TlInI2 in P4/mmm; RPBE (remark: doubtful); mean electron effective mass 0.35 electron masses
Ge2Sb2Te5 in Cm; WC; volume 30.8 Å³ per atom
hcp Au in P6_3/mmc, ε_biax = +0.5% in the (11-20) plane; DFT-LDA (remark: doubtful); density of states within about 0.2 eV of the Fermi level 0.316 states/eV per atom
ordered ZnTe0.25Se0.75 in P-43m, under 4 GPa pressure; r²SCAN+D3(BJ); hole mass (harmonic mean over directions) 0.268 m_e
ZnSnO2 in P4/nmm; rev-vdW-DF2; calculated band gap 1.32 eV
LiLaW2S8 in I-4; HSE06@PBE; calculated band gap 1.81 eV
Mg2MoB6 in P6/mmm; DFT (PBEsol); density 4.227 g/cm³; mean distance to the nearest neighbour 1.971 Å; lattice constant a 3.014 Å; lattice constant c 10.46 Å; mean distance from the Mo site to its 12 nearest neighbours 2.407 Å
BaCuAs in P63/mmc, at 1 GPa; r2SCAN meta-GGA; volume 24.7 Å³ per atom
InAl3B2N6 in P3m1; DFT (PBEsol); calculated smallest direct gap 0.956 eV
ordered PbS0.9Se0.1 in C2/m; PET-OMAD-S (machine-learned potential); formation energy -0.55 eV per atom
Na3LiZn2S4 in Imm2, +2.4% uniaxial strain along [100]; HSE06@PBE; calculated smallest direct gap 2.554 eV
BaHgF4 in R-3m; DFT (PBEsol); lowest optical phonon at the zone centre (negative if imaginary) 47.86 cm⁻¹